Simulation summary

We ran transition-state theory on r²SCAN+rVV10 on the reaction RuCpEt(CO)2 → RuC7H5O2* + C2H5* (RuCpEt(CO)2 = dicarbonyl(cyclopentadienyl)(ethyl)ruthenium) on amorphous RuO2 film on Ru(0001) bearing 3.8 OH/nm² (model of the native oxide on Ru) (10 Pa gas pressure, 1.57 nm² cell) (remark: this method missed its lab check on sticking probabilities; one patch of a glass that a learned potential made) and found that its Arrhenius activation energy referenced to the adsorbed state at 250 °C is 1.40 eV, its log10 of the pre-exponential factor for the reaction from the adsorbed state in s⁻¹ at 250 °C is 14.4, its decadic logarithm of the rate coefficient in s⁻¹ for reaction out of the adsorbed state at 250 °C is 0.9, its log10(k_−1/s⁻¹) for the reverse step at 250 °C is -5.5 and its decadic logarithm of the reaction probability per incident molecule at 250 °C is -7.4.